Calculated properties

NH2/NH3-terminated GaN(0001) (3:1, one ligand on every top Ga) after HF adsorption at 5.7 nm⁻² (1.05 nm² supercell) was studied in r2SCAN+rVV10 (remark: from a provisional projection; the polar slab has an unscreened field), where its average ICOHP of the H-N bonds for added H coordinated to 1 N equals -8.78 eV and its mean ICOBI per H–N bond, added H with 1 N neighbours equals 0.83.
Br trapped at a vacancy of N in TaN (P-62m) was studied in r2SCAN (remark: not checked against measurements; the small cell strains the interstitial, raising its energy), where its base-10 logarithm of the number of vacancies per host atom needed to bind half of the bromine atoms at 100 °C equals -48.5, its base-10 logarithm of the number of vacancies per host atom needed to bind half of the bromine atoms at 400 °C equals -26.8 and its base-10 logarithm of the number of vacancies per host atom needed to bind half of the bromine atoms at 800 °C equals -16.8.
Within r2SCAN, interstitial He in Ta (Im-3m) (most stable site, He next to 4 Ta, He taken from He gas) (remark: not checked against measurements) is found to have a solution energy without ZPE correction of 3.38 eV and a dissolution energy including zero-point vibrational energy of 3.48 eV.
Within r2SCAN, an O atom (bonded to 2 In and 2 Zn at 1.99 to 2.19 Å) in a-InGaZnO (In:Ga:Zn = 2:1:2) (defect-free quenched configuration #6) (remark: such values missed their lab check; a learned potential made the glass) is found to have a C_Q (e²qQ/h) of ¹⁷O of 1.64 MHz and an EFG asymmetry parameter η of 0.56.